AgBiF₄ (110) (No. 109), 10.8 Å film; DFT-PBEsol; surface formation energy 0.20 J/m²
ZrPd₂In, (110) slab, about 9 Å thick; hybrid DFT (HSE06); theoretical energy band gap 0.00 eV
Sb2Se2Te (R3m), As substituting for Sb (next to 3 Se and 3 Te), 1 in 14; HSE06+D3(BJ) (remark: doubtful: it includes the strain energy of another functional's geometry); substitution energy 0.40 eV
ordered ZnS₀.₁Te₀.₉ (No. 1); DFT (r2SCAN); theoretical largest E_g near the Fermi energy 1.268 eV; theoretical occupied-unoccupied gap 1.268 eV
Pt₄Si (No. 129); OFR2; density of states within about 0.4 eV of the Fermi energy 0.622 states/eV per atom
TaCo₂B₄ (100) (No. 71), 7.6 Å film; DFT (r2SCAN); surface formation energy 3.34 J/m²
MgLaNi2As2 (C2/m), Cd substituting for Mg, 1 in 4; DFT (LDA); density of states within about 0.4 eV of the Fermi energy 0.498 states/eV per atom
B20 PdAl, substitutional Ge on the Pd site, 1 in 16; hybrid DFT (HSE06) (remark: doubtful); substitution energy 2.69 eV
TaPt₂ (001) (No. 71), 12.7 Å film; DFT-PBEsol; work function φ 5.32 eV
La₄RuAu (No. 15); PET-OMAD-S (machine-learned potential); E_f -0.50 eV atom⁻¹
CdSn₃Te₄ (110) (No. 123), 12.4 Å film; HISS (remark: doubtful: it includes the strain energy of another functional's geometry); surface formation energy 0.14 J/m²
Co4NiPd3 (P-6m2); PET-OMat-S (machine-learned potential); E_f 0.08 eV atom⁻¹
LaFeSi₃ (No. 107); HISS; theoretical energy band gap 0.00 eV
V₄Co₅Sb₅ (No. 82), substitutional Zr on the vanadium site, 1 in 8; DFT (r2SCAN); substitution energy -0.40 eV
MgVO₃ (No. 63), substitutional Se on the Mg site, 1 in 8; DFT (r2SCAN); cell spin magnetic moment 6 μB; maximum site-projected spin moment 0.782 μB
Cd3TeSe2 (C2); DFT (LDA); density of states within about 0.4 eV of the Fermi energy 0.079 states/eV per atom
alpha-Zn₃V₂O₈, substitutional Br on the O site (4-fold site), 1 in 16; DFT (LDA) (remark: doubtful: it includes the strain energy of another functional's geometry); substitution energy 3.78 eV
Cu3SbSe4 (I-42m), V substituting for Sb, 1 in 4; DFT (r2SCAN); substitution energy -1.45 eV
ordered Al₂Sn₀.₅Si₀.₅Se (No. 82); WC (remark: doubtful); electron effective mass 0.16 m_e
Ga5NPAs3 (Imm2), (100) surface, 7.6 Å film; DFT-PBEsol; surface formation energy 0.65 J/m²
MgScAlO₄ (No. 74); DFT (r2SCAN); a-axis lattice constant 5.873 Å; b-axis length 6.002 Å; c 8.346 Å
KRb₂SnPbCl₈ (No. 2); MACE-MPA-0 (machine-learned potential); Debye temperature Θ_D from the average sound velocity 132.8 K
CrMoPt₂Pd₂ (No. 25); DFT-PBEsol; E_f -0.19 eV atom⁻¹
L21 TaCo₂Al, substitutional Pb on the Al site, 1 in 8; HSE03; density of states within about 0.4 eV of the Fermi energy 0.155 states/eV per atom; spin polarisation near the Fermi level 69.91 %; cell spin magnetic moment 17 μB; maximum site-projected spin moment 1.397 μB
La2MoO6 (P21/c), Cr substituting for Mo, 1 in 4; hybrid DFT (HSE06); theoretical occupied-unoccupied gap 2.369 eV
La₂CuGa₄Al₃ (No. 115), neutral vacant La site, 30-atom cell; HISS (remark: doubtful: the average over energy may be far from the value at the Fermi level itself, and can even change the other way); density of states within about 0.4 eV of the Fermi energy 0.244 states/eV per atom
ordered Ga₀.₄Al₀.₆N (No. 139); hybrid DFT (HSE06); a-axis lattice constant 2.904 Å; c 20.56 Å; ρ_calc 5.565 g cm⁻³; mean nearest-neighbor separation 2.032 Å; minimum atomic pair distance r_min 1.999 Å
α-NiMoO4 (C2/m), Ru substituting for Ni (site 1 of 2), 1 in 4; HLE17; cell spin magnetic moment 6.013 μB; maximum site-projected spin moment 1.588 μB
Ca₈As₅Se (No. 82), neutral native As interstitial, 28-atom cell, from the pure elements; DFT-PBEsol; energy of formation 1.00 eV
Hf₂TiVMo₈ (No. 115); PET-OMat-S (machine-learned potential); Debye temperature Θ_D from the average sound velocity 313.4 K
ordered MgZr₀.₅Ti₀.₅ (110) (No. 99), 10.5 Å film; WC (remark: doubtful: it includes the strain energy of another functional's geometry); surface formation energy 1.39 J/m²
In2B2As3Sb (Cm), (010) surface, 9.3 Å film; HSEsol (remark: doubtful: this k-mesh is coarse for a metal); ionization potential 4.94 eV